At the PET-OMat-S (machine-learned potential) level, HfV3Si8 (Amm2) (+1.5% uniaxial strain along [001], other dimensions held) shows an E_strain of 1.918 meV/atom and a tension-positive uniaxial stress of 2.897 GPa.
According to r2SCAN, MoReTe4 (P-6m2) has a DOS near E_F (about ±0.2 eV) of 0.328 states/eV per atom, a spin polarization P close to the Fermi level of 79.40 % and a largest local magnetic moment (spin contribution) of 1.010 Bohr magnetons.